{"formula": "B solute at the fcc Rh Σ5 (001) twist boundary", "case": "interstitial, 2.77 solute atoms per nm²", "xc": "LAK + Landauer transport", "remark": "the same calculation in r2SCAN missed its lab check on pure metals' clean boundaries; the solute changed the boundary's structure; the functionals differ widely on the added resistance; may not be converged", "specific resistance added to the clean boundary's [fΩ m²]": 0.038, "specific resistance [fΩ m²]": 0.413, "mean electron reflection probability [%]": 49.7, "Landauer conductance per area [×10¹⁵ S/m²]": 1.205}
{"formula": "interstitial F at the 52.2° Σ75 asymmetric GB in bcc Mo with (3 -4 0)/(2 -11 10) planes", "case": "site ranked 16 of 129 from the most stable by a learned potential, 0.67 solute atoms per nm²", "xc": "r²SCAN + Landauer transport", "remark": "this method missed its lab check on pure metals' clean boundaries", "specific resistance added to the clean boundary's [fΩ m²]": 0.013, "specific resistance [fΩ m²]": 0.958, "mean electron reflection probability (incident from the (3 -4 0) grain) [%]": 53.4, "mean electron reflection probability (incident from the (2 -11 10) grain) [%]": 52.6, "Landauer conductance per area [×10¹⁵ S/m²]": 0.5535}
{"formula": "carbon impurity at the Σ5 (310)[001] symmetric tilt boundary in fcc copper", "case": "interstitial, 1.24 solute atoms per nm²", "xc": "PBEsol + Landauer transport", "remark": "the same calculation in r2SCAN missed its lab check on pure metals' clean boundaries", "specific resistance added to the clean boundary's [fΩ m²]": 0.143, "specific resistance [fΩ m²]": 0.295, "mean electron reflection probability [%]": 25.3, "Landauer conductance per area [×10¹⁵ S/m²]": 0.8577}
{"formula": "W at the (10-13)[1-210] symmetric tilt grain boundary in hcp Ru", "case": "substituting for Ru, 2.25 solute atoms per nm²", "xc": "r²SCAN + Landauer transport", "remark": "this method missed its lab check on pure metals' clean boundaries; may not be converged", "specific resistance added to the clean boundary's [fΩ m²]": 0.061, "specific resistance [fΩ m²]": 0.379, "mean electron reflection probability [%]": 40.0, "Landauer conductance per area [×10¹⁵ S/m²]": 1.055}